Calculated properties

1. Ga₂O₃ in the amorphous phase, O atom (bonded to 3 Ga; 3.52 Å from the defect) at interstitial H (charge -1; as a hydroxyl; nearest metals Ga at 2.4 Å, Ga at 2.4 Å, Ga at 2.6 Å, Ga at 2.6 Å and Ga at 2.6 Å): r2SCAN (remark: not checked against measurements; a learned potential made the glass; metals trap two of the electrons; includes a lasting rearrangement of the glass; without the cell's charged background, about 0.2 eV higher per unit of positive charge; with the core hole its sign may differ) O 1s binding energy shift in the initial-state approximation, relative to the O mean in the pristine film 0.26 eV, initial-state chemical shift of the O 1s XPS binding energy from the same atom's defect-free value -0.20 eV